ordered Hf₀.₅Zr₀.₅SnSe₄, two-dimensional (2D) nanosheet, isotropic in-plane strain of -1.5%; revPBE; work function: 5.5 eV
TiSSe, two-dimensional (2D) nanosheet; DFT (PBE); work function: 5.5 eV
MoVS₄, two-dimensional (2D) nanosheet, +1% in-plane uniaxial strain perpendicular to the shortest lattice vector; vdW-DF; work function: 6.1 eV
Ge₂P₂Te, two-dimensional (2D) nanosheet, isotropic in-plane strain of -2.4%; r2SCAN+D3(BJ); work function: 5.0 eV
HfTaSe₂Te₂, two-dimensional (2D) nanosheet; DFT (PBE) (remark: doubtful); work function: 4.3 eV
WHfTe₄, two-dimensional (2D) nanosheet; SCAN; work function: 5.2 eV
BiGaSe₂Te, two-dimensional (2D) nanosheet, in the BiSbSe₂Te lattice; HSE06 hybrid DFT (remark: doubtful); work function: 6.0 eV
NbSe₂, two-dimensional (2D) nanosheet; revPBE; work function: 5.4 eV